hexagonal gallium nitride, complex of Fe incorporated on the Ga sublattice and F in an interstitial position, net spin moment: 3 μB for charge +1, 4 μB for charge 0, metastable defect configuration for charge +1 / HSE06 + one-dimensional multiphonon theory (remark: the same atoms are lower as another defect; the pair isn't bound at some charges; one charge would lose its carrier to a band; from an extrapolated curve; such values missed their lab check badly, and real capture can be far faster) / direct multiphonon hole capture cross-section at 300 K, charge state 0: 2.7e-15 cm² / direct multiphonon hole capture cross-section at 150 K, charge state 0: 9.7e-16 cm² / direct multiphonon hole capture cross-section at 450 K, charge state 0: 4.4e-15 cm² / direct multiphonon hole capture coefficient at 300 K for the defect in charge state 0: 2.7e-08 cm³/s / local Arrhenius activation energy of the cross-section for capturing a hole at charge 0, near 300 K: 0.04 eV
o-hafnia (Pca21, orthorhombic), N incorporated on the O sublattice, O site in a shell of 3 Hf, mean radius 2.10 Å, charge states +2 and +1 with net moments of 1 μB and 0 μB respectively, the +1 state being metastable / r2SCAN + one-dimensional multiphonon theory with HSE06 coupling (remark: from an extrapolated curve; such values missed their lab check badly, and real capture can be far faster) / direct multiphonon hole capture cross-section at 300 K, charge state +1: 2.6e-17 cm²
4H-silicon carbide (P63mc, hexagonal), complex of a native C interstitial and H in an interstitial position, net spin moment: 0 μB for charge +1, 1 μB for charge 0 / DD-r2SCAN + one-dimensional multiphonon theory with HSE06 coupling (remark: other routes probably dominate; such values missed their lab check badly, and real capture can be far faster) / direct multiphonon-emission cross section for conduction-band electron capture at 300 K, q = +1: 6.6e-22 cm²
cubic cadmium telluride, Pb incorporated on the Cd sublattice, net spin moment: 1 μB for charge +1, 0 μB for charge 0 / HSE06 + one-dimensional multiphonon theory (remark: other routes probably dominate; such values missed their lab check badly, and real capture can be far faster) / direct multiphonon-emission cross section for conduction-band electron capture at 300 K, q = +1: 1.2e-22 cm² / direct multiphonon-emission cross section for conduction-band electron capture at 450 K, q = +1: 4.6e-20 cm² / electron trapping coefficient at 300 K via direct multiphonon emission, trap charge state +1 prior to capture: 4.6e-15 cm³/s / Ea of the electron capture cross section around 300 K, defect initially in charge state +1: 0.42 eV
periclase (magnesium oxide), Nb incorporated on the Mg sublattice, net spin moment: 1 μB for charge +2, 2 μB for charge +1 / r2SCAN + one-dimensional multiphonon theory with HSE06 coupling (remark: the carrier changes its orbital on the way; from an extrapolated curve; other routes probably dominate; such values missed their lab check badly, and real capture can be far faster) / direct multiphonon-emission cross section for conduction-band electron capture at 300 K, q = +2: 2.7e-22 cm²
m-zirconium dioxide, As incorporated on the O sublattice, O site in a shell of 3 Zr, mean radius 2.09 Å, charge states +3 and +2 with net moments of 0 μB and 1 μB respectively, the +3 state being metastable / HISS + one-dimensional multiphonon theory with HSE06 coupling (remark: it has rearranged away from the named sites; one charge is never the lowest (negative U); other routes probably dominate; such values missed their lab check badly, and real capture can be far faster) / direct multiphonon-emission cross section for conduction-band electron capture at 300 K, q = +3: 1e-18 cm²
boron nitride (F-43m, cubic), Cr incorporated on the B sublattice, net spin moment: 4 μB for charge -1, 5 μB for charge -2 / r2SCAN + one-dimensional multiphonon theory with HSE06 coupling (remark: such values missed their lab check badly, and real capture can be far faster) / direct multiphonon-emission cross section for conduction-band electron capture at 300 K, q = -1: 1.1e-18 cm²
rutile titanium dioxide (P42/mnm, tetragonal), Mo incorporated on the Ti sublattice, net spin moment: 0 μB for charge +2, 1 μB for charge +1 / HSE06 + one-dimensional multiphonon theory (remark: depends on the cell's size; the host also self-traps holes; other routes probably dominate; depends on where the coupling is taken; such values missed their lab check badly, and real capture can be far faster) / direct multiphonon hole capture cross-section at 300 K, charge state +1: 3.1e-21 cm² / direct multiphonon hole capture cross-section at 150 K, charge state +1: 1e-21 cm² / direct multiphonon hole capture cross-section at 450 K, charge state +1: 9.9e-21 cm² / direct multiphonon hole capture coefficient at 300 K for the defect in charge state +1: 2.3e-14 cm³/s / local Arrhenius activation energy of the cross-section for capturing a hole at charge +1, near 300 K: 0.06 eV